DFT results

[PBEsol] PbCdKCsO4 (P2/m, monoclinic): conduction-band effective mass = 0.34 m_e
[PBEsol] GaAlCaB2O7 (R3c, rhombohedral): calculated band gap = 4.45 eV
[r2SCAN] Sr2TiOsO6 (Fm-3m): electronic density of states near the Fermi level (within about 0.4 eV) = 0.473 states/eV per atom
[MACE-MPA-0 (machine-learned potential)] SrRhGa6 (P4/mmm), neutral Rh interstitial, 32-atom cell, from the pure elements: formation energy = -0.67 eV
[HLE16] VGeO4 (I-4, tetragonal): maximum site-projected spin moment = 1.223 μ_B
[PBEsol] Al2GaIn3Sb6 (P2, monoclinic), Tl replacing Al (Tl_Al), 1 in 4: substitution energy E_sub = 0.62 eV
[PBEsol] AlAuNb (P-6m2, hexagonal), (11-20)-oriented surface, 6.6 Å film: electronic density of states near the Fermi level (within about 0.2 eV) = 0.862 states/eV per atom
[LDA] SnTiS3Se (P3m1, trigonal), Bi replacing S (Bi_S) (site 6 of 6), 5.56% Bi: calculated electronic gap between occupied and empty levels = 0.000 eV